Calculated properties

Within r²SCAN+rVV10, the reaction O-[C3H9Si]* + GaCl3 → O-GaCl2* + [C3H9Si]Cl at a full inhibitor layer of (dimethylamino)trimethylsilane (bound by SiMe3(NMe2) + H* → SiC3H9* + C2H7N; 2.5 per nm²) on non-crystalline HfO2 with 6.7 surface OH groups per square nanometer (cell footprint 1.19 nm²) (remark: one patch of a glass that a learned potential made) is found to have a qB(reacting O, TS) from Bader charge analysis of -1.33 e, a qB(reacting Si, TS) from Bader charge analysis of 2.88 e, a qB(reacting Ga, TS) from Bader charge analysis of 1.80 e and a qB(reacting Cl, TS) from Bader charge analysis of -0.73 e.

Within r²SCAN+rVV10, the reaction O-[C6H15Si]* + HfCl4 → O-HfCl3* + [C6H15Si]Cl at a full inhibitor layer of (tert-butyl)(dimethylamino)dimethylsilane (bound by SiMe2(tBu)(NMe2) + H* → SiC6H15* + C2H7N; 2.1 per nm²), less one molecule per cell, on non-crystalline SiO2 with 4.1 surface OH groups per square nanometer (cell footprint 1.45 nm²) (remark: one patch of a glass that a learned potential made; the slab has a lower form) is found to have a qB(reacting O, TS) from Bader charge analysis of -1.55 e, a qB(reacting Si, TS) from Bader charge analysis of 2.75 e, a qB(reacting Hf, TS) from Bader charge analysis of 2.48 e and a qB(reacting Cl, TS) from Bader charge analysis of -0.65 e.